Simulation summary

The band of the wag of CH2 bonded to C and N (mixed with the umbrella of CH3 bonded to C; 2 modes per cell) at the reacting site before the step O-H* + (O)2Hf(NEtMe)2* → (O)3Hf(NEtMe)* + HNEtMe (earlier: Hf(NEtMe)4 binds at O-H and loses NEtMe as HNEtMe, then the grafted group loses NEtMe as HNEtMe to another O-H) on SiO₂ (amorphous, surface OH: 4.1 nm⁻²) (1.5 nm² surface cell) was studied in r2SCAN+rVV10 (remark: one small patch, and a learned potential made the glass), where its share of the named motion in the band equals 55 %.